Computed values

We ran transition-state theory on r²SCAN+rVV10 on the reaction CH3SO3* → CH3* + SO2* + O* at a full inhibitor layer of methanesulfonic acid (bound by MeSO3H → CH3SO3* + ½ H2; 6.1 per nm²) on clean W(110) (A = 1.48 nm² per cell) (remark: this method missed its lab check on layers' densities and losses; faster ways of decomposing weren't searched; other bonds change too; the product can fall back, so it assumes a further step that takes 1 s; the products may lie far above their lowest places; with estimated vibrations) and found that its log10 of the net turnover frequency in s⁻¹ at 150 °C, neglecting competing reactions is -11.1, its log10 of the net turnover frequency in s⁻¹ at 250 °C, neglecting competing reactions is -8.9, its log10 of the net turnover frequency in s⁻¹ at 350 °C, neglecting competing reactions is -7.4 and its log10 of the net turnover frequency in s⁻¹ at 450 °C, neglecting competing reactions is -6.3.
We ran optB88-vdW//r²SCAN+rVV10 on the reaction Mo(CO)2(NO)* + H2 → Mo(CO)(NO)(H2)* + CO on methylated amorphous SiO2 (a model of SiOCH), with 2.8 Si-CH3 and 1.4 OH per nm², carrying the product of O-H* + Mo(MeCp)(CO)2(NO) → O-Mo(CO)2(NO)* + MeCpH (A = 1.45 nm² per cell) (remark: not checked against measurements; one patch of a glass that a learned potential made; the slab may have a lower form) and found that its ΔE, separated reactants → adsorbed products is 1.30 eV, its overall reaction energy, separated reactants to separated products is 1.42 eV and its energy required to desorb the gaseous product is 0.12 eV.
We ran r²SCAN+rVV10 on the reaction [C8H20NSi]* + Ru(EtCp)2 → EtCp* + [C8H20NSi]Ru(EtCp)* (Ru(EtCp)2 = bis(ethylcyclopentadienyl)ruthenium) at a full inhibitor layer of butyl(dimethylamino)dimethylsilane (bound by SiMe2(nBu)(NMe2) → SiC8H20N* + ½ H2; 1.3 per nm²) on clean Cu(111) (A = 1.48 nm² per cell) (remark: an unconfirmed saddle) and found that its Bader net atomic charge of the reacting Cu at the saddle point is 0.02 e, its Bader net atomic charge of the reacting N at the saddle point is -1.47 e and its Bader net atomic charge of the reacting Ru at the saddle point is 0.67 e.
We ran RPBE//r²SCAN+rVV10 on H2O adsorbed on a full inhibitor layer of CF3COOH (bound by CF3COOH → C2O2F3* + ½ H2; 6.3 per nm²) on clean Ru(0001) (A = 1.57 nm² per cell) (remark: r2SCAN+rVV10 missed its lab check on layers' densities and losses) and found that its molecular E_ads, negative for exothermic adsorption is -0.01 eV.